{"formula": "tetragonal tin(II) bromide", "sg": "P42/mnm", "xc": "HSE", "remark": "doubtful: it includes the strain energy of another functional's geometry", "total energy with respect to the Pnma structure [meV/atom]": 12.19}
{"formula": "CO2", "sg": "P42/mnm", "xc": "SevenNet-l3i5+D3(BJ) (machine-learned potential)", "total energy with respect to the Pnma structure [meV/atom]": 1.72}